First-principles data

TiMn4Al8 (I4/mmm)
functional: DFT (LDA)
remark: doubtful: it includes the strain energy of another functional's geometry
formation energy per atom: -0.29 eV atom⁻¹

Zn₆CuO₇ (#44)
functional: MACE-MPA-0 (machine-learned potential)
formation energy per atom: -1.41 eV atom⁻¹

YScInN3 (C2/m), C2/m order with 71% unlike pairs
functional: DFT-PBEsol
formation energy per atom: -1.22 eV atom⁻¹

NaPb2Se6I (Fm-3m)
functional: DFT-PBE
formation energy per atom: 0.26 eV atom⁻¹

Mn₂Ca₅Sb₆ (#55)
functional: DFT-PBE
formation energy per atom: -0.63 eV atom⁻¹

CsGaOS (Pmm2)
functional: MACE-MPA-0 (machine-learned potential)
formation energy per atom: -1.15 eV atom⁻¹

MoSnSe₄ (#10)
functional: vdW-DF
formation energy per atom: -0.32 eV atom⁻¹

WReSe4 (P-6m2)
functional: PBE+D3(BJ)
formation energy per atom: -0.31 eV atom⁻¹

WCa₂TeO₈ (#82)
functional: DFT-r2SCAN
formation energy per atom: -2.42 eV atom⁻¹

AlGaSc₂O₆ (#187)
functional: PW91
formation energy per atom: -3.07 eV atom⁻¹

3R-WS₂
functional: rev-vdW-DF2
formation energy per atom: -0.97 eV atom⁻¹
expt.: WS2 (C7, P63/mmc): formation enthalpy = -259.4 kJ/mol (298.15 K)

ordered SnS₀.₈₇₅Se₀.₁₂₅ (#42)
functional: rev-vdW-DF2
formation energy per atom: -0.57 eV atom⁻¹